| Crystal | Space group | System | Method | Remark | Result |
|---|---|---|---|---|---|
| Ga5As3Se3 | Pmm2, #25 | point defect Ge_As (site 1 of 2), on 1 of 12 sublattice sites | r2SCAN | doubtful: the moment doesn't fit the electron count, so bands are partly filled on this k-mesh | total spin magnetic moment of the cell 0.778 Bohr magnetons; maximum local spin moment 0.119 Bohr magnetons |
| CoAu3Cu2Sn6 | C2/m | (100) surface, 6.5 Å film | HSE06 | - | average DOS within approximately ±0.2 eV of the Fermi level 0.389 states/eV per atom |